formula, system, functional, remark, result
monolayer GaS on a polar monolayer of CuGaP2Se6, "√3×√3 on 1×1 cells, rotated by 30°, the polar layer strained to fit, the polar layer's dipole away from GaS, which lies on its side without the Cu", rev-vdW-DF2, not checked against measurements; sensitive to the choice of valence shells, interlayer binding energy 17.05 meV/Å²; interlayer spacing between the facing atomic planes 3.180 Å
bilayer of GaSe-type GaInSe2 (Se-In-Ga-Se from the bottom) on GaSe-type GaInSe2 (Se-Ga-In-Se from the bottom) sliding from AbbA BaaB to AbbA CbbC stacking, "stacking written from the bottom layer up, anion sites capitalized", LDA, not checked against measurements; the LDA lacks long-range dispersion, interlayer binding energy (in AbbA BaaB stacking) 9.65 meV/Å²
monolayer GaS supported by a polar CuBiP2S6 monolayer, "GaS on the polar layer's Cu-bearing face, √3×√3 on 1×1 cells twisted by 30°, polar layer strained to fit with its dipole pointing at the interface", r2SCAN+rVV10, not checked against measurements, interlayer binding energy 16.48 meV/Å²; interlayer spacing between the facing atomic planes 3.180 Å; electrostatic potential step (vacuum above minus below) 0.326 V; electron transfer from the polar layer to GaS -0.24 ×10¹² cm⁻²
5-layer stack of InSe in AbbA CaaC AbbA BccB CaaC stacking, "stacking written from the bottom layer up, anion sites capitalized", optB86b-vdW, not checked against measurements; sensitive to the choice of valence shells, interlayer binding energy (per interface) 18.83 meV/Å²
monolayer SnS2 supported by a polar CuInP2Se6 monolayer, "√3×√3 overlayer rotated by 30° on a 1×1 polar layer strained to match it, the polar layer's out-of-plane polarization pointing away from SnS2, which sits on the face lacking Cu", optB86b-vdW, not checked against measurements; sensitive to the choice of valence shells, interlayer binding energy 20.96 meV/Å²; interlayer spacing between the facing atomic planes 3.040 Å
bilayer of MoSiGeN4 (N-Si-N-Mo-N-Ge-N from the bottom) on MoSi2N4 sliding from AbBcBbA BaAcAaB to AbBcBbA CbBaBbC stacking, "stacking listed bottom to top, anions in uppercase, layers strained to a common in-plane lattice constant", optB86b-vdW, not checked against measurements; this method probably binds layers somewhat too strongly, interlayer binding energy (in AbBcBbA BaAcAaB stacking) 29.61 meV/Å²; sliding barrier (out of AbBcBbA BaAcAaB stacking) 42.82 meV per unit cell; sliding barrier per area (out of AbBcBbA BaAcAaB stacking) 5.771 meV/Å²; sliding barrier (out of AbBcBbA CbBaBbC stacking) 0.56 meV per unit cell
5-layer stack of H-MoTe2 in AbA CaC AbA BcB CaC stacking, "stacking written from the bottom layer up, anion sites capitalized", r2SCAN+rVV10, not checked against measurements, interlayer binding energy (per interface) 21.64 meV/Å²; electrostatic potential step (vacuum above minus below) -108.0 mV; out-of-plane 2D polarization (positive upward) -0.956 pC/m
monolayer H-MoTe2 on a monolayer of polar Ga2Te3 isostructural with α-In2Se3, "2×2 on √3×√3 cells, rotated by 30°, the polar layer strained to fit, the polar layer's dipole towards H-MoTe2, which lies on its fourfold side", optB86b-vdW, "not checked against measurements; rough, as the gap is nearly or fully closed; sensitive to the choice of valence shells", interlayer binding energy 18.01 meV/Å²; interlayer spacing between the facing atomic planes 3.760 Å
MoS2/WS2/MoS2 van der Waals heterostructure with the bottom-to-top stacking sequence AbA/BcB/CaC, "stacking listed bottom to top, anions in uppercase, layers strained to a common in-plane lattice constant", optB86b-vdW, not checked against measurements; this method probably binds layers somewhat too strongly, interlayer binding energy (per interface) 25.02 meV/Å²